Calculated properties

Crystal; Case; Method; Remark; O–P bond length [angstrom]; Adsorbate–surface O–Ti bond length [angstrom]; z coordinate relative to the highest non-hydrogen atom of the slab without adsorbate [angstrom]
clean (100)-oriented TiN surface; "O atom (in C4H10O3P; bonded to P, and to Ti of the surface; one of 2 alike) of reacted BuPO3H2 (split into C4H10O3P (on Ti) and H (on Ti)), coverage = 0.56/nm2"; r²SCAN+rVV10; other products may be lower; 1.53; 2.01; 2.0
hydroxylated anatase TiO2(001), with 4.7 terminal OH per nm²; O atom (bonded to P, and to Ti of the surface) of intact adsorbed BuPO3H2, coverage 0.78 per nm²; r²SCAN+rVV10; the real surface's full reconstruction is left out; 1.52; 1.93; 0.4